Calculated properties

1. TiN(111) surface with 1 ML of NH at the lattice positions of the next N layer, MoF6 adsorbed, cell footprint 0.93 nm²: rev-vdW-DF2//r2SCAN+rVV10 (remark: not checked against measurements; crowded by its periodic images; the adsorbed molecule is an ion) molecular adsorption energy, E(surface + molecule) − E(surface) − E(molecule) -1.62 eV
2. hydroxylated monoclinic HfO2(-111), with 2.3 terminal OH and 2.3 bridging OH per nm², MoO2Cl2 adsorbed on a full inhibitor layer of butanethiol (bound by BuSH + OH* → C4H9S* + H2O; 3.8 per nm²), 1.31 nm² cell: r2SCAN+rVV10 (remark: not checked against measurements) molecular adsorption energy, E(surface + molecule) − E(surface) − E(molecule) -1.24 eV
3. clean Cu(111) surface, TiI4 adsorbed, cell footprint 0.88 nm²: RPBE//r2SCAN+rVV10 (remark: not checked against measurements) molecular adsorption energy, E(surface + molecule) − E(surface) − E(molecule) -0.11 eV
4. OH-terminated amorphous SiO2 (4.1 OH nm⁻²), Co(CO)3(NO) adsorbed on a full inhibitor layer of (dimethylamino)trimethylsilane (bound by SiMe3(NMe2) + H* → SiC3H9* + C2H7N; 2.8 per nm²), cell footprint 1.45 nm²: r2SCAN+rVV10 (remark: not checked against measurements; one patch of a glass that a learned potential made; the slab has a lower form) molecular adsorption energy, E(surface + molecule) − E(surface) − E(molecule) -0.47 eV
5. bare Ru(0001), tris(acetylacetonato)ruthenium adsorbed on a full inhibitor layer of bis(dimethylamino)dimethylsilane (bound by SiMe2(NMe2)2 → SiC6H17N2* + ½ H2; 1.9 per nm²), less one molecule per cell,, 1.57 nm² cell: optB88-vdW//r2SCAN+rVV10 (remark: not checked against measurements; it binds more strongly between the inhibitors) molecular adsorption energy, E(surface + molecule) − E(surface) − E(molecule) -1.56 eV
6. amorphous Si3N4 with 4.3 F and 4.3 NH per nm², bis(ethylcyclopentadienyl)ruthenium adsorbed, 1.16 nm² cell: ωB97M-V//r2SCAN+rVV10 (remark: not checked against measurements; crowded by its periodic images; one patch of a glass that a learned potential made; the slab has a lower form) molecular adsorption energy, E(surface + molecule) − E(surface) − E(molecule) -0.98 eV
7. clean W(110) surface, bis(acetylacetonato)dioxomolybdenum adsorbed on a full inhibitor layer of butanethiol (bound by BuSH → C4H9S* + ½ H2; 6.1 per nm²), less one molecule per cell,, cell footprint 1.48 nm²: rev-vdW-DF2//r2SCAN+rVV10 (remark: not checked against measurements; the reference layer relaxed to a lower form) molecular adsorption energy, E(surface + molecule) − E(surface) − E(molecule) -0.80 eV